Simulation summary

Compound; Space group; System; Method; Elastic strain energy [meV/atom]; Average in-plane stress (σxx + σyy)/2 (tensile > 0) [GPa]
VWNb2O8; Cmm2; -1.5% biaxial strain in the (001) plane; SevenNet-l3i5 (machine-learned potential); 4.545; -4.007
cadmoselite (CdSe); -; -0.75% biaxial strain in the (0001) plane; Stillinger-Weber (force field); 1.128; -0.875